{"formula": "nickel monoaluminide", "sg": "Pm-3m", "case": "silver atoms randomly occupying aluminum lattice sites, 6.1 defects per 100 lattice sites, i.e. 12% of the Al sublattice", "xc": "PBEsol", "minimum interatomic distance r_min for Ag-Ag pairs [Å]": 2.80, "smallest separation between any silver atom and its nearest aluminum neighbour [Å]": 2.72, "smallest separation between any silver atom and its nearest nickel neighbour [Å]": 2.51, "minimum interatomic distance r_min for Al-Al pairs [Å]": 2.79, "smallest separation between any aluminum atom and its nearest nickel neighbour [Å]": 2.35, "minimum interatomic distance r_min for Ni-Ni pairs [Å]": 2.62}
{"formula": "copper", "sg": "Fm-3m", "case": "silver atoms randomly occupying copper lattice sites, 25.0 defects per 100 lattice sites", "xc": "PBEsol", "minimum interatomic distance r_min for Ag-Ag pairs [Å]": 2.62, "smallest separation between any silver atom and its nearest copper neighbour [Å]": 2.52, "minimum interatomic distance r_min for Cu-Cu pairs [Å]": 2.42}
{"formula": "rhodium", "sg": "Fm-3m", "case": "silver atoms randomly occupying rhodium lattice sites, 5.8 defects per 100 lattice sites", "xc": "PBEsol", "minimum interatomic distance r_min for Ag-Ag pairs [Å]": 2.67, "smallest separation between any silver atom and its nearest rhodium neighbour [Å]": 2.67, "minimum interatomic distance r_min for Rh-Rh pairs [Å]": 2.59}